{"formula": "PtTcCl6 (platinum technetium chloride)", "sg": "P-1, triclinic", "xc": "r2SCAN+rVV10", "maximum on-site magnetic moment [μB]": 1.86, "saturation magnetisation μ_0M_s [T]": 0.00, "ferromagnetic stabilization energy relative to the lowest competing magnetic order [meV per magnetic atom]": -22.5}
{"formula": "BaMn2S3 (barium manganese sulfide)", "sg": "Cmcm, orthorhombic", "xc": "GGA-PBE", "maximum on-site magnetic moment [μB]": 3.17, "saturation magnetisation μ_0M_s [T]": 0.00, "ferromagnetic stabilization energy relative to the lowest competing magnetic order [meV per magnetic atom]": -445}
{"formula": "intermetallic GdRuGa3", "sg": "Pm-3m, cubic", "xc": "r²SCAN", "maximum on-site magnetic moment [μB]": 7.08, "absolute DOS spin polarization at EF [%]": 5}
{"formula": "intermetallic GdTaRu2", "sg": "Fm-3m, cubic", "xc": "r²SCAN", "maximum on-site magnetic moment [μB]": 7.02, "saturation magnetisation μ_0M_s [T]": 1.17, "absolute DOS spin polarization at EF [%]": 19, "ferromagnetic stabilization energy relative to the lowest competing magnetic order [meV per magnetic atom]": 4}
{"formula": "MnSc2CrO6 (manganese scandium chromium oxide)", "sg": "P21/c, monoclinic", "xc": "r²SCAN", "maximum on-site magnetic moment [μB]": 3.20, "saturation magnetisation μ_0M_s [T]": 0.00, "ferromagnetic stabilization energy relative to the lowest competing magnetic order [meV per magnetic atom]": -12}
{"formula": "EuNi2Si2 (europium nickel silicide)", "sg": "I4/mmm, tetragonal", "xc": "GGA-PBE", "maximum on-site magnetic moment [μB]": 6.57, "saturation magnetisation μ_0M_s [T]": 0.00, "absolute DOS spin polarization at EF [%]": 0.0, "ferromagnetic stabilization energy relative to the lowest competing magnetic order [meV per magnetic atom]": -17}
{"formula": "Be3Mn3S2O12", "sg": "Ia-3d, cubic", "xc": "r2SCAN+U", "maximum on-site magnetic moment [μB]": 4.23, "saturation magnetisation μ_0M_s [T]": 0.00, "ferromagnetic stabilization energy relative to the lowest competing magnetic order [meV per magnetic atom]": -9}
{"formula": "Cu2NiO3 (copper nickel oxide)", "sg": "C2/m, monoclinic", "xc": "r²SCAN", "maximum on-site magnetic moment [μB]": 1.55, "saturation magnetisation μ_0M_s [T]": 0.00, "ferromagnetic stabilization energy relative to the lowest competing magnetic order [meV per magnetic atom]": -39}
{"formula": "intermetallic Ti2Fe5", "sg": "P6/mmm, hexagonal", "xc": "GGA-PBE", "maximum on-site magnetic moment [μB]": 2.25, "saturation magnetisation μ_0M_s [T]": 0.99, "absolute DOS spin polarization at EF [%]": 19}
{"formula": "KOs2O5(OH)", "sg": "Cc, monoclinic", "xc": "r2SCAN+rVV10", "maximum on-site magnetic moment [μB]": 0.98, "saturation magnetisation μ_0M_s [T]": 0.00, "ferromagnetic stabilization energy relative to the lowest competing magnetic order [meV per magnetic atom]": -112}
{"formula": "Fe2CoB2", "sg": "P4/mbm", "xc": "r²SCAN", "maximum on-site magnetic moment [μB]": 2.35, "saturation magnetisation μ_0M_s [T]": 1.68, "absolute DOS spin polarization at EF [%]": 45, "ferromagnetic stabilization energy relative to the lowest competing magnetic order [meV per magnetic atom]": 152.2}
{"formula": "AlCrVS4 (aluminum chromium vanadium sulfide)", "sg": "Imma, orthorhombic", "xc": "r²SCAN", "maximum on-site magnetic moment [μB]": 2.74, "saturation magnetisation μ_0M_s [T]": 0.00, "ferromagnetic stabilization energy relative to the lowest competing magnetic order [meV per magnetic atom]": -67}